crystal  case  method  remark  peak cross-section of the O K-edge absorption (1st of 2 peaks) [Mb]  peak cross-section of the O K-edge absorption (2nd of 2 peaks) [Mb]
amorphous InGaZnO4  O atom (of a hydroxyl; neighbours Ga at 1.92 Å (which has 4 O), Zn at 2.16 Å (5 O); H at 0.975 Å; 0.97 Å from the defect) at interstitial H (charge +1; as a hydroxyl; nearest metals Ga at 2.3 Å, Zn at 2.4 Å, Zn at 2.6 Å, In at 2.8 Å and In at 2.8 Å), 1 eV broadening, energy scale calibrated to ZnO's measured peak  LAK with a full core hole on r2SCAN geometries  not checked against measurements; a learned potential made the glass; includes a lasting rearrangement of the glass  1.27  0.54